{"formula": "Ru substituting for Co at the Σ5 (310)[001] symmetric tilt grain boundary in fluorite CoSi2", "case": "1.12 solute atoms per nm²", "xc": "r²SCAN", "remark": "a lower structure may exist", "shortest Ru-Si distance [Å]": 2.39, "Bader charge of the Ru solute [e]": -0.93, "expansion normal to the boundary, relative to the clean one [Å]": 0.04}